Calculated properties

[mBEEF] Al4Fe7Ga(10-10) slab [P-3m1], thickness t = 10.5 Å: magnetization M = 1.35 μB per atom